Simulation summary

When S replacing Br (S_{Br}) in BrHPbSe (space group C2/m, monoclinic) (sublattice concentration 1/6) is calculated with HSE (remark: doubtful: it includes the strain energy of another functional's geometry), the energy of substitution is 2.35 eV.
When P replacing N (P_{N}) in GaN2Ti7 (space group Fm-3m, cubic) (sublattice concentration 1/8) is calculated with LDA (remark: doubtful: it includes the strain energy of another functional's geometry), the energy of substitution is 4.56 eV.
When Hf replacing Nb (Hf_{Nb}) in δ′-niobium mononitride (sublattice concentration 1/18) is calculated with r2SCAN+rVV10, the energy of substitution is -1.00 eV.
When Ge replacing In (Ge_{In}) in In2RuY6 (space group P31m, trigonal) (sublattice concentration 1/6) is calculated with BLYP (remark: doubtful: it includes the strain energy of another functional's geometry), the energy of substitution is -0.98 eV.
When Ge replacing O (Ge_{O}) in Ag3NO3Se (space group R3c, rhombohedral) (sublattice concentration 1/12) is calculated with GAM (remark: doubtful: it includes the strain energy of another functional's geometry), the energy of substitution is 1.58 eV.
When In replacing Si (In_{Si}) (site 7 of 10) in Ge3Si10Sn (space group R3m, rhombohedral) (sublattice concentration 1/30) is calculated with r²SCAN, the energy of substitution is 0.90 eV.
When Sc substituting for Ti in TiRhAs (space group Pnma) (1 in 8) is calculated with GGA-PBEsol, the energy of substitution is -0.58 eV.
We ran r²SCAN on Ag replacing Ni (Ag_{Ni}) (4-fold site) in Ni3RuSi4Y2 (space group P-4m2, tetragonal) (sublattice concentration 1/12) and found that its energy of substitution is 1.47 eV.
We ran PET-OMat-S (machine-learned potential) on P substituting for S (next to 3 Bi) in Bi3SbS3Te3 (space group Cm) (1 in 9) (remark: doubtful: it includes the strain energy of another functional's geometry) and found that its energy of substitution is 1.27 eV.
We ran HSE on As replacing Al (As_{Al}) in B8 aluminium phosphide (sublattice concentration 1/18) (remark: doubtful: it includes the strain energy of another functional's geometry) and found that its energy of substitution is 1.77 eV.
We ran GGA-PBEsol on Br substituting for Cl (next to 3 K, 1 Rb and 2 Tl) in RbK2TlCl4 (space group P2/m) (1 in 16) and found that its energy of substitution is 0.27 eV.
We ran GGA-PBEsol on Hf replacing Ti (Hf_{Ti}) (site 2 of 3) in Co4MoTi5 (space group P4/mmm, tetragonal) (sublattice concentration 1/20) and found that its energy of substitution is 0.17 eV.
We ran GGA-PBEsol on Cu replacing Zn (Cu_{Zn}) in Au3TiZn2 (space group P4/mmm, tetragonal) (sublattice concentration 1/8) and found that its energy of substitution is 0.36 eV.
When Tl replacing In (Tl_{In}) (next to 10 In and 2 Y) in In7Y (space group Fm-3m, cubic) (sublattice concentration 1/28) is calculated with HSE, the energy of substitution is 0.18 eV.
We ran OFR2 on Sn replacing Mg (Sn_{Mg}) in Au3CuMg (space group C2/c, monoclinic) (sublattice concentration 1/6) (remark: doubtful: it includes the strain energy of another functional's geometry) and found that its energy of substitution is 1.24 eV.
When Hg replacing Al (Hg_{Al}) (next to 5 Al and 6 Cu) in eta2-AlCu (space group C2/m, monoclinic) (sublattice concentration 1/15) is calculated with SevenNet-l3i5 (machine-learned potential), the energy of substitution is 0.71 eV.